First-principles data

- Zn7Ag (P-6m2): GGA-PBEsol (remark: doubtful: the cell and its end members may not have kept one structure) mixing energy relative to Zn and Ag in the P63/mmc structure -29.31 meV/atom